Compound, Case, Theory, Remark, Result
the gas-phase ion-pair formation e⁻ + ZnMe(hmds) → ZnMe⁺ + hmds⁻ + e⁻, hmds: bis(trimethylsilyl)amido, r2SCAN-D4//ωB97X-D3(BJ), not checked against measurements, thermochemical threshold energy at 0 K 8.87 eV
clean Ru(0001) surface, "reaction [C4H9S]* + Ru(EtCp)2 → EtCp* + [C4H9S]Ru(EtCp) (Ru(EtCp)2 = bis(ethylcyclopentadienyl)ruthenium) at a full inhibitor layer of butanethiol (bound by BuSH → C4H9S* + ½ H2; 5.7 per nm²), less one molecule per cell,, 1.57 nm² supercell", r2SCAN+rVV10, "not checked against measurements; an inhibitor lifts off the surface, over an unknown barrier; includes a rearrangement of the surface; its electronic state is in doubt; the top may be a constrained point on the way into the layer", transition-state energy (relative to the separated reactants) 2.70 eV
isolated neutral Cu–W atom pair, "head-on approach along the lowest potential curve found, at the stated c.m. energy", scalar-relativistic CCSD(T), not checked against measurements, distance of closest approach (at 300 eV) 0.859 Å
cubic zinc-blende Ga0.75Sc0.25N with 2.08% of the cations substituted by Lu, "0 GPa, Ga35Sc12LuN48 quasirandom supercell, single configuration", LDA, not checked against measurements, lattice constant a 4.556 Å
β-SiC, "Y at the Si position, 1E20 defects/cc, defect charge -1, free-carrier scattering off", HSE06 (partly with r2SCAN force constants) + T-matrix and Boltzmann transport, "the same calculation in r2SCAN missed its lab check on dopants that give free carriers; the defect's scattering is probably a little low; may not be converged in the phonon mesh; from a small supercell, whose images affect the defect strongly", lattice thermal conductivity at 300 K (free paths limited by boundaries to 20 nm) 30.9 W/(m K); lattice thermal conductivity at 300 K (free paths limited by boundaries to 100 nm) 67.1 W/(m K); lattice thermal conductivity at 300 K (free paths limited by boundaries to 1000 nm) 104 W/(m K)
the reaction CH3CCHC(CH3)O* → CH3CCHCCH3* + O* on Al-terminated θ-CuAl2(001), -, rev-vdW-DF2, -, C-O distance in the transition state (breaking bond) 2.04 Å; magnitude of the transition state's imaginary frequency (rigid slab) 206 cm-1; net Bader charge on the adsorbate in the transition state -2.59 e; zero-point correction to the forward barrier -0.06 eV
a-InGaZnO4, "O atom (bonded to 4 Zn; 3.64 Å from the defect) at interstitial H (charge +1; as a hydroxyl; nearest metals Zn at 2.3 Å, Zn at 2.5 Å, In at 2.5 Å, In at 2.6 Å and In at 2.8 Å)", HSE06 on r2SCAN geometries, such values missed their lab check; a learned potential made the glass, quadrupole coupling C_Q of ¹⁷O -2.77 MHz
amorphous SiCN:H dielectric whose H atomic fraction is 39% (represented by Si36N22C28H54), "reaction Si-N + H2S → Si-SH + H-N of one molecule with one Si-N bond, one site selected for a low-lying product, d(Si–N) = 1.79 Å, ∠Si–N–Si = 112° and 127° involving this bond, attacked Si with 4 N neighbors, leaving N with 3 Si", rev-vdW-DF2 on r2SCAN+rVV10 geometries, "barely checked against measurements; the glass is a bond-switching model; probably about 0.2 eV too low, to judge by coupled cluster on molecules", transition-state energy (relative to the free gas and the empty glass) 3.86 eV; activation barrier (from the molecule's lowest state beside the bond) 4.25 eV
Si, "Cu on a lattice site, spin-1/2 center with charge 0, near-Cs symmetry", PBEsol on HSE06 geometries, not the lowest state that a search found; not HSE06's ground state; a mean over unlike nuclei or directions; may be spin-contaminated; sensitive to the k-mesh, net spin on all the Cu atoms 0.14 electrons; net spin on all the Si atoms 0.86 electrons
dissociative electron attachment to gas-phase WI2 yielding WI⁻ + I, -, r2SCAN-D4//ωB97X-D3(BJ), "not checked against measurements; includes a large, rough spin-orbit shift; a ground state's spin is unsure", thermochemical threshold energy at 0 K 1.80 eV
Ge, "Ta on a lattice site, defect conc. 1E20/cm3, q = -1, 2 unpaired e⁻, excl. free-carrier scattering", PBEsol (partly with r2SCAN force constants) + T-matrix and Boltzmann transport, "the same calculation in r2SCAN missed its lab check on dopants that give free carriers; leaves out scattering by the defect's spin or reorientation; from a small supercell, whose images affect the defect strongly; the host's gap nearly or wholly closes in this functional; sensitive to a small gap between the defect's levels", reduction of the lattice thermal conductivity at 300 K 47 %; added thermal resistivity at 300 K 18 m K/kW
gas-phase DI channel e⁻ + MoO2H → 2e⁻ + Mo(O)H⁺ + O, -, ωB97M-V//ωB97X-D3(BJ), not checked against measurements, thermochemical threshold energy at 0 K 14.14 eV
a-In-Zn-O (cation ratio In:Zn = 1:3), "O atom (bonded to 1 In and 3 Zn; 2.99 Å from the defect) at interstitial H (charge -1; as H on metal; nearest metals In at 2.0 Å, In at 2.1 Å, Zn at 2.4 Å, Zn at 2.6 Å and Zn at 2.7 Å)", r2SCAN, "not checked against measurements; a learned potential made the glass; usually not the lowest form at this charge; without the cell's charged background, about 0.2 eV higher per unit of positive charge; with the core hole its sign may differ", initial-state O 1s binding-energy shift (relative to its element's mean in the defect-free film) -0.21 eV; initial-state O 1s binding-energy shift (relative to the same atom without the defect) -0.19 eV
gas-phase dissociative electron attachment e⁻ + MeOH → OCH3 + H⁻, parent molecule: methanol, r2SCAN-D4//ωB97X-D3(BJ), not checked against measurements, thermochemical threshold energy at 0 K 3.47 eV
hydroxyl-covered monoclinic HfO2(-111) with OH densities of 2.3 nm⁻² (terminal) and 2.3 nm⁻² (bridging), "C atom (in C2H5Zn; bonded to 2 H, C and Zn) of the adsorbed product of the step O-H* + ZnEt2 → O-ZnEt* + C2H6, areal coverage of 0.76 per square nanometer", HSE06 ΔSCF on r2SCAN+rVV10 geometries, "its lab check passed, but had no case like this; the product may have lower forms", "core-level C 1s binding energy (from the vacuum level of the adsorbate-free surface, calibrated to one measured line) 288.67 eV"
L1₂-ordered Pt3Ag, r²SCAN geometry, LAK + Boltzmann transport with a constant mean free path, not checked against measurements, "transverse orbital magnetoresistance Δρ/ρ (averaged over three axes, with field times mean free path at 100 T nm) 2.4 %; transverse orbital magnetoresistance Δρ/ρ (averaged over three axes, with field times mean free path at 1000 T nm) 53 %; longitudinal orbital magnetoresistance Δρ/ρ (averaged over three axes, with field times mean free path at 100 T nm) 1.0 %; longitudinal orbital magnetoresistance Δρ/ρ (averaged over three axes, with field times mean free path at 1000 T nm) 19 %"